Compound; Symmetry; Method; d_min(As–first shell) [Å]; First-shell As bond distance (max.) [Å]
In₇N₂P₃As₂; No. 8; DFT-PBEsol; 2.582; 2.638
ordered In₀.₅Ga₀.₅As₀.₅Sb₀.₅; No. 6; DFT-PBEsol; 2.452; 2.648